{"compound": "SrAuZn2Sn", "space_group": "Imm2", "method": "DFT (PBEsol)", "electronic density of states near the Fermi level (within about 0.2 eV) [states/eV per atom]": 0.437, "VRH shear modulus G [GPa]": 25.83, "Hill-averaged Young's modulus [GPa]": 68.39, "orientationally averaged unscreened plasma frequency [eV]": 5.575, "orientationally averaged ρλ figure of merit [10⁻¹⁶ Ω m²]": 12.71, "νH": 0.324}
{"compound": "HfW2VC4", "space_group": "P4/mmm", "method": "DFT (r2SCAN)", "electronic density of states near the Fermi level (within about 0.2 eV) [states/eV per atom]": 0.441}